Simulation summary

HSE06 gives a (001) slab of Pt3Ge2Si2 [C2/m] (10.0 Å thin film) a calculated band gap of 0.00 eV.
PBEsol+SOC gives the (11-20) surface of MnPtGe [P-6m2] (4.2 Å film) a net moment of 1.30 μB per atom.
PBEsol gives a neutral Al-on-N antisite (site 2 of 2) in Zr4AlN3 [P63/mmc] (48-atom cell) a density of states within about 0.4 eV of the Fermi level of 0.291 states/eV per atom.
PBEsol predicts that a (11-20) slab of rhombohedral ScCuO2 (4.8 Å thin film) has an ionization potential of 4.07 eV.